crystal	system	theory	remark	smallest-magnitude eigenvalue of the ¹⁰³Rh hyperfine tensor A [MHz]	second-largest-magnitude principal value of the ¹⁰³Rh hyperfine tensor [MHz]	largest-magnitude principal value of the ¹⁰³Rh hyperfine tensor [MHz]	core-polarization part of the isotropic ¹⁰³Rh hyperfine coupling [MHz]
monoclinic HfO2	rhodium interstitial defect (Rh_i), charge +2, spin 1/2, about Ci symmetry, nucleus: Rh with 4 O at 2.00 to 2.01 Å and 2 Hf at 2.57 Å, part of the defect and with the most spin	HSE06	transition-metal guests' couplings missed their lab check; the orbital term is left out, and may be large	-75.6	-87.3	-139	13.6